Computed values

* tetragonal LaAu$_4$Sn$_6$ (space group I$\bar{4}$2m, #121): r²SCAN principal EFG component V$_{zz}$ at the La site 11.1 ×10²¹ V/m², lanthanum electric field gradient (EFG) asymmetry parameter 0.00, abs(C$_Q$) for La 55.3 MHz, frequency of the uppermost La NQR line 11.8 MHz
* orthorhombic C$_4$H$_4$CuN$_4$O$_6$ (space group Pmna, #53): r2SCAN+rVV10 principal EFG component V$_{zz}$ at the H site 2.75 ×10²¹ V/m², hydrogen electric field gradient (EFG) asymmetry parameter 0.07, abs(C$_Q$) for H 0.190 MHz, frequency of the uppermost H NQR line 0.146 MHz